crystal  symmetry  case  theory  remark  lowest optical phonon frequency at Γ (imaginary shown as negative) [cm-1]
CsAuS3  C2/c, no. 15  -  DFT-r2SCAN  -  19.87
LaFe2C2  I4/mmm  -  MACE-MPA-0 (machine-learned potential)  -  86.97
Ba2LaRuO6  R-3  +2% uniaxial strain along [0001]  PET-OMat-S+D3(BJ) (machine-learned potential)  not the ground state  -46.83
SnSi4C  Imm2, no. 44  -  HISS  -  95.47